First-principles data

We ran r2SCAN on an O atom (bonded to 4 Zn; 3.31 Å from the defect) at an O vacancy holding one H (charge -1; as H on metal; the missing O was bonded to 2 In and 2 Zn; nearest metals Zn at 1.6 Å, In at 1.9 Å, Zn at 2.3 Å, In at 2.8 Å and Zn at 3.5 Å) in amorphous In-Ga-Zn-O (In:Ga:Zn = 1:1:2) (remark: not checked against measurements; a learned potential made the glass; metals trap two of the electrons, and in HSE06 such forms are almost never as stable as charge +1; without the cell's charged background, about 0.2 eV higher per unit of positive charge; with the core hole its sign may differ) and found that its initial-state O 1s core-level shift (CLS) from the mean O binding energy in the defect-free film is -0.09 eV and its initial-state ΔBE(O 1s) vs. the same atom without the defect is -0.18 eV.
We ran r2SCAN on an O atom (bonded to 1 Ga and 3 Zn; 3.15 Å from the defect) at an O vacancy (charge 0; the missing O was bonded to 3 In and 1 Zn; nearest metals In at 1.7 Å, Zn at 1.7 Å, In at 2.3 Å, In at 2.6 Å and Ga at 3.6 Å) in amorphous InGaZnO<sub>4</sub> (remark: not checked against measurements; a learned potential made the glass; with the core hole its sign may differ) and found that its initial-state O 1s core-level shift (CLS) from the mean O binding energy in the defect-free film is 0.81 eV and its initial-state ΔBE(O 1s) vs. the same atom without the defect is -0.19 eV.
We ran r2SCAN on an O atom (bonded to 1 In, 2 Ga and 1 Zn; to 2 Ga and 1 Zn without the defect; 2.41 Å from the defect) at interstitial H (charge -1; as H on metal; nearest metals Ga at 1.7 Å, Zn at 1.7 Å, Ga at 2.5 Å, Zn at 2.7 Å and Ga at 3.0 Å) in amorphous In-Ga-Zn oxide (In:Ga:Zn = 1:2:1) (remark: not checked against measurements; a learned potential made the glass; usually not the lowest form at this charge; includes a lasting rearrangement of the glass; without the cell's charged background, about 0.2 eV higher per unit of positive charge; with the core hole its sign may differ) and found that its initial-state O 1s core-level shift (CLS) from the mean O binding energy in the defect-free film is 0.40 eV and its initial-state ΔBE(O 1s) vs. the same atom without the defect is 0.18 eV.
When an O atom (bonded to 1 Ga and 2 Zn; 3.65 Å from the defect) at an O vacancy (charge +2; the missing O was bonded to 1 In and 3 Zn; nearest metals In at 1.6 Å, Zn at 2.5 Å, Zn at 2.5 Å, Zn at 2.7 Å and Ga at 3.0 Å) in amorphous In-Ga-Zn oxide (In:Ga:Zn = 1:1:4) is calculated with r2SCAN (remark: not checked against measurements; a learned potential made the glass; without the cell's charged background, about 0.2 eV higher per unit of positive charge; with the core hole its sign may differ), the initial-state O 1s core-level shift (CLS) from the mean O binding energy in the defect-free film is -0.16 eV and the initial-state ΔBE(O 1s) vs. the same atom without the defect is 0.08 eV.
We ran r2SCAN on an O atom (bonded to 4 In; to 3 In without the defect; 2.67 Å from the defect) at an O vacancy holding one H (charge +1; as H on metal; the missing O was bonded to 4 In; nearest metals In at 2.0 Å, In at 2.1 Å, In at 2.2 Å, In at 2.8 Å and In at 3.7 Å) in amorphous In-Ga-Zn-O (In:Ga:Zn = 4:1:1) (remark: not checked against measurements; a learned potential made the glass; without the cell's charged background, about 0.2 eV higher per unit of positive charge; with the core hole its sign may differ) and found that its initial-state O 1s core-level shift (CLS) from the mean O binding energy in the defect-free film is 0.19 eV and its initial-state ΔBE(O 1s) vs. the same atom without the defect is 0.64 eV.
We ran r2SCAN on an O atom (bonded to 1 In and 4 Zn; 2.79 Å from the defect) at an O vacancy holding two H (charge 0; as two H on metals; the missing O was bonded to 1 In and 3 Zn; nearest metals Zn at 1.9 Å, Zn at 2.1 Å, Zn at 2.2 Å, In at 2.3 Å and Zn at 3.0 Å) in amorphous In-Zn oxide (In:Zn = 1:3) (remark: not checked against measurements; a learned potential made the glass; with the core hole its sign may differ) and found that its initial-state O 1s core-level shift (CLS) from the mean O binding energy in the defect-free film is -0.22 eV and its initial-state ΔBE(O 1s) vs. the same atom without the defect is -0.09 eV.
We ran r2SCAN on an O atom (bonded to 2 In, 1 Ga and 1 Zn; 3.26 Å from the defect) at interstitial H (charge -1; as H on metal; nearest metals Zn at 1.5 Å, Ga at 2.1 Å, In at 2.6 Å, In at 3.2 Å and Ga at 3.5 Å) in amorphous In-Ga-Zn-O (In:Ga:Zn = 2:1:1) (remark: not checked against measurements; a learned potential made the glass; usually not the lowest form at this charge; without the cell's charged background, about 0.2 eV higher per unit of positive charge; with the core hole its sign may differ) and found that its initial-state O 1s core-level shift (CLS) from the mean O binding energy in the defect-free film is 0.30 eV and its initial-state ΔBE(O 1s) vs. the same atom without the defect is 0.01 eV.
We ran r2SCAN on an O atom (bonded to 1 Ga and 3 Zn; 3.29 Å from the defect) at an O vacancy holding two H (charge +2; as one H on metal and a hydroxyl; the missing O was bonded to 3 In; nearest metals In at 2.1 Å, In at 2.5 Å, Zn at 2.8 Å, In at 2.9 Å and Zn at 3.4 Å) in amorphous In-Ga-Zn oxide (In:Ga:Zn = 4:2:3) (remark: not checked against measurements; a learned potential made the glass; without the cell's charged background, about 0.2 eV higher per unit of positive charge; with the core hole its sign may differ) and found that its initial-state O 1s core-level shift (CLS) from the mean O binding energy in the defect-free film is 0.13 eV and its initial-state ΔBE(O 1s) vs. the same atom without the defect is 0.13 eV.
When an O atom (bonded to 4 In; 2.33 Å from the defect) at an O vacancy holding two H (charge +2; as one H on metal and a hydroxyl; the missing O was bonded to 4 In; nearest metals In at 2.0 Å, In at 2.3 Å, In at 2.4 Å, In at 3.0 Å and In at 3.7 Å) in amorphous In<sub>2</sub>O<sub>3</sub> is calculated with r2SCAN (remark: not checked against measurements; a learned potential made the glass; without the cell's charged background, about 0.2 eV higher per unit of positive charge; with the core hole its sign may differ), the initial-state O 1s core-level shift (CLS) from the mean O binding energy in the defect-free film is -0.41 eV and the initial-state ΔBE(O 1s) vs. the same atom without the defect is 0.32 eV.
When interstitial H (charge -1) in non-crystalline In-Ga oxide of metal composition In:Ga = 1:5 is calculated with r2SCAN (remark: not checked against measurements; a learned potential made the glass; without the cell's charged background, about 0.2 eV higher per unit of positive charge; with the core hole its sign may differ; some sites include a lasting rearrangement of the glass; most sites probably have a lower form), the average over 8 defect sites of the mean initial-state O 1s core-level binding-energy shift of O atoms within 4 Å of the defect, relative to the same atoms without the defect is -0.15 eV, the lowest of 8 per-site averages of the initial-state O 1s XPS binding energy shift for oxygen within 4 Å of the defect, with respect to the same atoms in its absence is -0.24 eV and the O 1s core-level shift ΔE<sub>B</sub> in the initial-state approximation, averaged over all O within 4 Å of the defect and referenced to those atoms without the defect (highest value among 8 sites) is 0.00 eV.
When an O atom (bonded to 2 In and 2 Zn; 1.87 Å from the defect) at an O vacancy (charge +2; the missing O was bonded to 1 In and 3 Zn; nearest metals Zn at 2.0 Å, Zn at 2.0 Å, Zn at 2.3 Å, In at 2.7 Å and In at 3.3 Å) in non-crystalline In-Zn oxide of metal composition In:Zn = 2:1 is calculated with r2SCAN (remark: not checked against measurements; a learned potential made the glass; without the cell's charged background, about 0.2 eV higher per unit of positive charge; with the core hole its sign may differ), the initial-state O 1s core-level shift (CLS) from the mean O binding energy in the defect-free film is 0.38 eV and the initial-state ΔBE(O 1s) vs. the same atom without the defect is 0.18 eV.
When an O atom (bonded to 3 In and 1 Zn; 3.94 Å from the defect) at an O vacancy (charge +2; the missing O was bonded to 4 In; nearest metals In at 1.8 Å, In at 2.2 Å, In at 2.2 Å, In at 2.8 Å and In at 3.6 Å) in amorphous In-Ga-Zn-O (In:Ga:Zn = 5:1:6) is calculated with r2SCAN (remark: not checked against measurements; a learned potential made the glass; includes a lasting rearrangement of the glass; without the cell's charged background, about 0.2 eV higher per unit of positive charge; with the core hole its sign may differ), the initial-state O 1s core-level shift (CLS) from the mean O binding energy in the defect-free film is 0.44 eV and the initial-state ΔBE(O 1s) vs. the same atom without the defect is -0.16 eV.
When an O atom (bonded to 3 In and 1 Zn; 2.67 Å from the defect) at an O vacancy holding one H (charge +1; as H on metal; the missing O was bonded to 3 In and 1 Ga; nearest metals In at 1.9 Å, In at 2.2 Å, In at 2.6 Å, Ga at 2.7 Å and In at 3.8 Å) in amorphous In-Ga-Zn-O (In:Ga:Zn = 3:2:1) is calculated with r2SCAN (remark: not checked against measurements; a learned potential made the glass; without the cell's charged background, about 0.2 eV higher per unit of positive charge; with the core hole its sign may differ), the initial-state O 1s core-level shift (CLS) from the mean O binding energy in the defect-free film is -0.09 eV and the initial-state ΔBE(O 1s) vs. the same atom without the defect is -0.04 eV.
When an O atom (bonded to 2 In and 1 Ga; 3.56 Å from the defect) at an O vacancy holding one H (charge -1; as H on metal; the missing O was bonded to 1 In and 2 Ga; nearest metals Ga at 1.9 Å, Ga at 2.0 Å, In at 2.2 Å, In at 3.1 Å and Ga at 3.2 Å) in non-crystalline In-Ga oxide of metal composition In:Ga = 1:1 is calculated with r2SCAN (remark: not checked against measurements; a learned potential made the glass; it may ionize in a larger cell; metals trap two of the electrons, and in HSE06 such forms are almost never as stable as charge +1; without the cell's charged background, about 0.2 eV higher per unit of positive charge; with the core hole its sign may differ), the initial-state O 1s core-level shift (CLS) from the mean O binding energy in the defect-free film is -0.04 eV and the initial-state ΔBE(O 1s) vs. the same atom without the defect is 0.07 eV.
When an O atom (bonded to 3 In and 1 Zn; 3.99 Å from the defect) at interstitial H (charge +1; as a hydroxyl; nearest metals In at 2.6 Å, In at 2.6 Å, In at 2.8 Å, In at 2.9 Å and In at 3.1 Å) in amorphous In-Ga-Zn-O (In:Ga:Zn = 3:1:1) is calculated with r2SCAN (remark: not checked against measurements; a learned potential made the glass; without the cell's charged background, about 0.2 eV higher per unit of positive charge; with the core hole its sign may differ), the initial-state O 1s core-level shift (CLS) from the mean O binding energy in the defect-free film is 0.26 eV and the initial-state ΔBE(O 1s) vs. the same atom without the defect is 0.10 eV.
We ran r2SCAN on an O atom (neighbours Ga at 1.83 Å (which has 4 O), Zn at 1.96 Å (4 O), Zn at 2.05 Å (4 O), In at 2.48 Å (6 O); 2.5 Å from the defect) at interstitial H (charge -1; as H on metal; nearest metals In at 1.8 Å, Zn at 1.9 Å, In at 2.3 Å, Ga at 2.5 Å and Zn at 3.4 Å) in amorphous In-Ga-Zn-O (In:Ga:Zn = 5:1:3) (remark: not checked against measurements; a learned potential made the glass; usually not the lowest form at this charge; without the cell's charged background, about 0.2 eV higher per unit of positive charge; with the core hole its sign may differ) and found that its initial-state O 1s core-level shift (CLS) from the mean O binding energy in the defect-free film is -0.20 eV and its initial-state ΔBE(O 1s) vs. the same atom without the defect is -0.48 eV.
We ran r2SCAN on an O atom (bonded to 1 Ga and 2 Zn; 3.93 Å from the defect) at an O vacancy holding two H (charge +2; as one H on metal and a hydroxyl; the missing O was bonded to 2 Ga and 2 Zn; nearest metals Ga at 1.8 Å, Zn at 2.2 Å, Ga at 2.3 Å, Zn at 2.5 Å and Ga at 3.2 Å) in non-crystalline Ga-Zn oxide of metal composition Ga:Zn = 5:1 (remark: not checked against measurements; a learned potential made the glass; without the cell's charged background, about 0.2 eV higher per unit of positive charge; with the core hole its sign may differ) and found that its initial-state O 1s core-level shift (CLS) from the mean O binding energy in the defect-free film is -0.05 eV and its initial-state ΔBE(O 1s) vs. the same atom without the defect is 0.46 eV.
We ran r2SCAN on an O atom (bonded to 2 In and 2 Zn; 3.61 Å from the defect) at an O vacancy (charge +2; the missing O was bonded to 2 In and 2 Zn; nearest metals Zn at 1.9 Å, In at 2.2 Å, In at 2.3 Å, Zn at 2.5 Å and In at 3.6 Å) in amorphous In-Ga-Zn-O (In:Ga:Zn = 3:1:2) (remark: not checked against measurements; a learned potential made the glass; without the cell's charged background, about 0.2 eV higher per unit of positive charge; with the core hole its sign may differ) and found that its initial-state O 1s core-level shift (CLS) from the mean O binding energy in the defect-free film is -0.10 eV and its initial-state ΔBE(O 1s) vs. the same atom without the defect is -0.01 eV.
We ran r2SCAN on an O atom (bonded to 3 In and 1 Zn; 3.09 Å from the defect) at an O vacancy holding one H (charge +1; as H on metal; the missing O was bonded to 3 In and 1 Zn; nearest metals Zn at 2.0 Å, In at 2.2 Å, In at 2.2 Å, In at 2.7 Å and Zn at 3.3 Å) in non-crystalline In-Zn oxide of metal composition In:Zn = 1:1 (remark: not checked against measurements; a learned potential made the glass; without the cell's charged background, about 0.2 eV higher per unit of positive charge; with the core hole its sign may differ) and found that its initial-state O 1s core-level shift (CLS) from the mean O binding energy in the defect-free film is 0.19 eV and its initial-state ΔBE(O 1s) vs. the same atom without the defect is -0.12 eV.
When an O atom (bonded to 3 In and 1 Ga; 3.39 Å from the defect) at an O vacancy holding one H (charge +1; as H on metal; the missing O was bonded to 2 In and 1 Ga; nearest metals Ga at 1.9 Å, In at 2.2 Å, In at 2.4 Å, Ga at 3.0 Å and Ga at 3.4 Å) in non-crystalline In-Ga oxide of metal composition In:Ga = 1:2 is calculated with r2SCAN (remark: not checked against measurements; a learned potential made the glass; without the cell's charged background, about 0.2 eV higher per unit of positive charge; with the core hole its sign may differ), the initial-state O 1s core-level shift (CLS) from the mean O binding energy in the defect-free film is 0.22 eV and the initial-state ΔBE(O 1s) vs. the same atom without the defect is -0.08 eV.
We ran r2SCAN on an O atom (bonded to 4 In; 2.93 Å from the defect) at an O vacancy holding one H (charge +1; as H on metal; the missing O was bonded to 4 In; nearest metals In at 2.0 Å, In at 2.4 Å, In at 2.5 Å, In at 2.6 Å and In at 3.2 Å) in non-crystalline In-Ga oxide of metal composition In:Ga = 3:1 (remark: not checked against measurements; a learned potential made the glass; without the cell's charged background, about 0.2 eV higher per unit of positive charge; with the core hole its sign may differ) and found that its initial-state O 1s core-level shift (CLS) from the mean O binding energy in the defect-free film is 0.04 eV and its initial-state ΔBE(O 1s) vs. the same atom without the defect is 0.13 eV.
We ran r2SCAN on an O atom (neighbours Zn at 2.00 Å (which has 4 O), Zn at 2.00 Å (3 O), Zn at 2.03 Å (4 O), In at 2.19 Å (6 O); 2.61 Å from the defect) at interstitial H (charge -1; as H on metal; nearest metals Zn at 1.7 Å, Zn at 1.7 Å, In at 2.7 Å, In at 3.0 Å and Zn at 3.0 Å) in non-crystalline In-Zn oxide of metal composition In:Zn = 1:5 (remark: not checked against measurements; a learned potential made the glass; usually not the lowest form at this charge; without the cell's charged background, about 0.2 eV higher per unit of positive charge; with the core hole its sign may differ) and found that its initial-state O 1s core-level shift (CLS) from the mean O binding energy in the defect-free film is -0.14 eV and its initial-state ΔBE(O 1s) vs. the same atom without the defect is -0.32 eV.
When an O atom (bonded to 3 Ga; 2.83 Å from the defect) at an O vacancy holding one H (charge +1; as H on metal; the missing O was bonded to 3 Ga; nearest metals Ga at 1.8 Å, Ga at 2.0 Å, Ga at 2.1 Å, Ga at 2.8 Å and Ga at 3.4 Å) in amorphous In-Ga-Zn-O (In:Ga:Zn = 1:4:1) is calculated with r2SCAN (remark: not checked against measurements; a learned potential made the glass; without the cell's charged background, about 0.2 eV higher per unit of positive charge; with the core hole its sign may differ), the initial-state O 1s core-level shift (CLS) from the mean O binding energy in the defect-free film is 0.31 eV and the initial-state ΔBE(O 1s) vs. the same atom without the defect is 0.09 eV.
When an O atom (bonded to 4 Zn; 3.51 Å from the defect) at an O vacancy holding one H (charge +1; as H on metal; the missing O was bonded to 2 Ga and 2 Zn; nearest metals Ga at 1.8 Å, Ga at 2.3 Å, Zn at 2.3 Å, Zn at 2.5 Å and Zn at 3.2 Å) in amorphous In-Ga-Zn-O (In:Ga:Zn = 1:3:6) is calculated with r2SCAN (remark: not checked against measurements; a learned potential made the glass; without the cell's charged background, about 0.2 eV higher per unit of positive charge; with the core hole its sign may differ), the initial-state O 1s core-level shift (CLS) from the mean O binding energy in the defect-free film is 0.34 eV and the initial-state ΔBE(O 1s) vs. the same atom without the defect is 0.20 eV.